* La2Ni2Pt5In in P4/mbm, tetragonal: r2SCAN theoretical band gap with spin-orbit coupling 0.00 eV
* CsInH in R-3m, rhombohedral: HSE06 theoretical band gap with spin-orbit coupling 0.11 eV, theoretical least direct gap with spin-orbit coupling 0.19 eV
* Ni8RhTe8 in Fm-3m, cubic: r2SCAN theoretical band gap with spin-orbit coupling 0.00 eV
* WAl in P4/nmm, tetragonal: r2SCAN theoretical band gap with spin-orbit coupling 0.00 eV
* AcZrAsO2 in Cmcm, orthorhombic: HSE06 theoretical band gap with spin-orbit coupling 0.16 eV
* LaPt2Zn2 in P4/mmm, tetragonal: r2SCAN theoretical band gap with spin-orbit coupling 0.00 eV
* Mg4GaBi2 in P1: HSE06 theoretical band gap with spin-orbit coupling 0.00 eV
* LaY2Bi2 in P4/mbm, tetragonal: r2SCAN+rVV10 theoretical band gap with spin-orbit coupling 0.00 eV
* Mg2AgAu4Sn in R-3m, rhombohedral: r2SCAN theoretical band gap with spin-orbit coupling 0.00 eV
* In6Se3S2 in R-3m, rhombohedral: HSE06 theoretical band gap with spin-orbit coupling 0.00 eV
* Ca2RuInN in P4/mmm, tetragonal: HSE06 theoretical band gap with spin-orbit coupling 0.00 eV
* Cs4InSbCl12 in P4/mmm: HSE06 theoretical band gap with spin-orbit coupling 2.13 eV
* SnNbSe2 in R-3m, rhombohedral: r2SCAN theoretical band gap with spin-orbit coupling 0.00 eV
* Ca2AcSnN in P4/mmm, tetragonal: r2SCAN+rVV10 theoretical band gap with spin-orbit coupling 0.00 eV
* Pt3Cu6Au in P21/m, monoclinic: r2SCAN theoretical band gap with spin-orbit coupling 0.00 eV
* K3TlMn2Br9 in P-3m1, trigonal: r2SCAN+U+rVV10 theoretical band gap with spin-orbit coupling 0.00 eV